DFT results

Within PET-OMAD-S (machine-learned potential), SrYSi (I4/mmm) (remark: without LO-TO splitting) is found to have a highest-frequency Γ mode without LO–TO splitting of 252 cm⁻¹.

ZnV$_{2}$N (R-3m, #166) was studied in PET-OMat-S (machine-learned potential) (remark: without LO-TO splitting), where its highest-frequency Γ mode without LO–TO splitting equals 612 cm⁻¹.

Within LDA, SnCsH (Ama2, #40) (+1.5% shear strain between [010] and [100]) (remark: without LO-TO splitting) is found to have a highest-frequency Γ mode without LO–TO splitting of 1517 cm⁻¹.

Within HSE06, Sn7C (Pmm2) (remark: without LO-TO splitting) is found to have a highest-frequency Γ mode without LO–TO splitting of 523 cm⁻¹.